First-principles data

OsCoCsP2 (I-4m2) was studied in DFT-r2SCAN, where its unscreened free-carrier plasma energy ħω_p equals 2.51 eV, its minimum unscreened plasma energy over polarizations equals 0.74 eV, its ħω of the lowest plasmon equals 13.79 eV, its opaque-surface solar absorptance α_sol equals 62 %, its visible light transmittance of a 10 nm film equals 28 % and its width of the hyperbolic region equals 0.16 eV. Within DFT-r2SCAN, Sc6RuIr5 (Cmmm) is found to have an unscreened free-carrier plasma energy ħω_p of 4.76 eV, a minimum unscreened plasma energy over polarizations of 4.65 eV, a ħω of the lowest plasmon of 11.71 eV, a negative of the ratio of the real to the imaginary part of the permittivity at 633 nm of 0.70, an opaque-surface solar absorptance α_sol of 39 % and a visible light transmittance of a 10 nm film of 39 %. Within DFT-r2SCAN, PdAg6Au2 (C2/m) is found to have an unscreened free-carrier plasma energy ħω_p of 7.63 eV, a minimum unscreened plasma energy over polarizations of 7.39 eV, a negative of the ratio of the real to the imaginary part of the permittivity at 633 nm of 1.7, an opaque-surface solar absorptance α_sol of 20 %, a visible light transmittance of a 10 nm film of 44 % and a width of the hyperbolic region of 0.00 eV. La2Co3Sn (R-3m) was studied in DFT-r2SCAN, where its unscreened free-carrier plasma energy ħω_p equals 2.84 eV, its minimum unscreened plasma energy over polarizations equals 2.57 eV, its ħω of the lowest plasmon equals 12.72 eV, its opaque-surface solar absorptance α_sol equals 44 %, its visible light transmittance of a 10 nm film equals 21 % and its width of the hyperbolic region equals 0.00 eV. Within DFT-r2SCAN, Zr3LaN4 (P6_3/mmc) is found to have an unscreened free-carrier plasma energy ħω_p of 5.06 eV, a minimum unscreened plasma energy over polarizations of 4.83 eV, a ħω of the lowest plasmon of 2.68 eV, a width of the transparent region above the plasmon frequency of 0.00 eV, a negative of the ratio of the real to the imaginary part of the permittivity at 633 nm of 3.0 and an opaque-surface solar absorptance α_sol of 30 %. Within DFT-r2SCAN, In9Ga2Sn (P4/mmm) is found to have an unscreened free-carrier plasma energy ħω_p of 9.02 eV, a minimum unscreened plasma energy over polarizations of 8.71 eV, a ħω of the lowest plasmon of 11.56 eV, a negative of the ratio of the real to the imaginary part of the permittivity at 633 nm of 2.3, an opaque-surface solar absorptance α_sol of 10 % and a visible light transmittance of a 10 nm film of 13 %. Within DFT-r2SCAN, SrMg5Au3 (Cmcm) is found to have an unscreened free-carrier plasma energy ħω_p of 4.83 eV, a minimum unscreened plasma energy over polarizations of 3.68 eV, a ħω of the lowest plasmon of 8.26 eV, a negative of the ratio of the real to the imaginary part of the permittivity at 633 nm of 1.2, an opaque-surface solar absorptance α_sol of 24 % and a visible light transmittance of a 10 nm film of 35 %. Within DFT-r2SCAN, Au2Pt2Ca5 (Cmce) is found to have an unscreened free-carrier plasma energy ħω_p of 2.87 eV, a minimum unscreened plasma energy over polarizations of 2.79 eV, a ħω of the lowest plasmon of 10.86 eV, a negative of the ratio of the real to the imaginary part of the permittivity at 633 nm of 0.39, an opaque-surface solar absorptance α_sol of 43 % and a visible light transmittance of a 10 nm film of 40 %. Within DFT-r2SCAN, Ca3Rh8B6 (Fmmm) is found to have an unscreened free-carrier plasma energy ħω_p of 3.37 eV, a minimum unscreened plasma energy over polarizations of 3.21 eV, a ħω of the lowest plasmon of 12.23 eV, an opaque-surface solar absorptance α_sol of 49 %, a visible light transmittance of a 10 nm film of 29 % and a width of the hyperbolic region of 0.00 eV. Within DFT-r2SCAN, ZnRh2Ti (Fm-3m) is found to have an unscreened free-carrier plasma energy ħω_p of 2.45 eV, a ħω of the lowest plasmon of 12.91 eV, an opaque-surface solar absorptance α_sol of 44 %, a visible light transmittance of a 10 nm film of 28 % and an average interband contribution to Im(ε) in the 800–2500 nm range of 45. Within DFT-r2SCAN, HfNi9Al2 (P4/mmm) is found to have an unscreened free-carrier plasma energy ħω_p of 2.86 eV, a minimum unscreened plasma energy over polarizations of 2.52 eV, a ħω of the lowest plasmon of 17.99 eV, a negative of the ratio of the real to the imaginary part of the permittivity at 633 nm of 0.31, an opaque-surface solar absorptance α_sol of 37 % and a visible light transmittance of a 10 nm film of 18 %. Ga6Pt4Sr (P-6m2) was studied in DFT-r2SCAN, where its unscreened free-carrier plasma energy ħω_p equals 5.11 eV, its minimum unscreened plasma energy over polarizations equals 3.86 eV, its ħω of the lowest plasmon equals 14.18 eV, its negative of the ratio of the real to the imaginary part of the permittivity at 633 nm equals 0.76, its opaque-surface solar absorptance α_sol equals 31 % and its visible light transmittance of a 10 nm film equals 31 %.